DFT results

Formula	Functional	Remark	log₁₀(k_−1/s⁻¹), reverse step, per site with θ = 1 for each reacting adsorbate, T = 300 °C
the reaction cyclo[CH(SiH)CHCHCHCH]* → cyclo[CH(Si)CHCHCHCH]* + H* on Ni/Si-terminated NiSi(010) (axes b < a < c)	harmonic transition-state theory on optB88-vdW//rev-vdW-DF2	the same calculation in rev-vdW-DF2 missed its lab check on barriers	8.0